[HSE06 + transition-state theory with r2SCAN prefactors] H interstitial in low-density amorphous InGaZnO4 (5.53 g/cm³), 168-atom sample no. 6 (remark: a learned potential made the glass; the activation energy is too high, to judge by measurements): log10 of the defect diffusion coefficient in cm²/s for charge state +1 at 100 °C = -19.3, log10 of the defect diffusion coefficient in cm²/s for charge state +1 at 200 °C = -15.9, log10 of the defect diffusion coefficient in cm²/s for charge state +1 at 300 °C = -13.6, log10 of the defect diffusion coefficient in cm²/s for charge state +1 at 400 °C = -12.0